{"formula": "CsCuS4", "sg": "P2_12_12_1", "xc": "DFT-r2SCAN", "r2SCAN E_g w/o SOC [eV]": 1.98}
{"formula": "LiBa2B5O10", "sg": "P21/m", "xc": "DFT-r2SCAN", "nearest-neighbour bond length d(B–O) [Å]": 1.33, "nearest-neighbour bond length d(Li–O) [Å]": 1.86, "nearest-neighbour bond length d(Ba–O) [Å]": 2.65}